First-principles data

1. wurtzite AlN [P63mc], Ca on Al's site next to interstitial H, charge 0, atom: N with 1 H at 1.02 Å, 3 Al at 1.93 to 1.94 Å and 1 Ca at 2.23 Å, 1.0 Å from the defect: r2SCAN ΔSCF (remark: such values missed their lab check) EB(N 1s) − EB(N 1s, perfect crystal) 1.31 eV, initial-state component of the nitrogen 1s XPS chemical shift, referenced to the defect-free host 1.04 eV, final-state contribution to the N 1s core-level shift relative to the perfect crystal 0.27 eV
2. alpha-gallium mononitride, complex formed by Be incorporated on the Ga sublattice and H in an interstitial position (Be_Ga–H_i), charge 0, atom: N with 1 Be at 1.70 Å and 3 Ga at 1.95 to 1.97 Å, 1.7 Å from the defect: r2SCAN ΔSCF (remark: such values missed their lab check) EB(N 1s) − EB(N 1s, perfect crystal) -0.20 eV, initial-state component of the nitrogen 1s XPS chemical shift, referenced to the defect-free host -0.28 eV, final-state contribution to the N 1s core-level shift relative to the perfect crystal 0.08 eV
3. monoclinic hafnium(IV) oxide [P2_1/c, No. 14], complex formed by Ti incorporated on the Hf sublattice and N in an interstitial position (Ti_Hf–N_i), charge -1, on the O site with 3 Hf at 2.04 to 2.14 Å, atom: N with 1 O at 1.46 Å, 1 Ti at 1.98 Å and 2 Hf at 2.17 to 2.22 Å, part of the defect: PBEsol ΔSCF on r2SCAN geometries (remark: such values missed their lab check) N 1s core-level shift with respect to N_O in the -1 charge state 2.21 eV
4. Si3N4 on polar GaN surfaces, N atom (bonded to 4 Si at 1.75 to 1.93 Å; 2.1 Å from the defect's centre; 4.2 Å into the amorphous Si3N4 from the interface at the N face (000-1) of GaN) at an N vacancy (charge +1; 4.0 Å into the amorphous Si3N4 from the interface at the N face (000-1) of GaN) in a stack: HSE06 ΔSCF (remark: atoms' shifts narrowly missed their lab check; one small model of the interface; includes this model's interface dipole) EB(N 1s) − ⟨EB⟩(N 1s inside defect-free GaN) 1.71 eV
5. bare C54-TiSi2(001), N atom (bonded to 2 C and Ta, and to Ti of the surface; one of 2 alike) of intact adsorbed Ta(NtBu)(NEt2)3, coverage 0.64 per nm²: PBEsol ΔSCF on r2SCAN+rVV10 geometries (remark: not checked against measurements; the thin slab distorts; the surface is metastable, as it has a lower form; partly dissociated, with a bond stretched by over 18%; at best metastable, as a reacted form is lower; a bond of the surface opens) core-level N 1s binding-energy shift (relative to N bonded to 2 C and Ta in gaseous Ta(NtBu)(NEt2)3, after adding the adsorbate-free surface's work function) -0.82 eV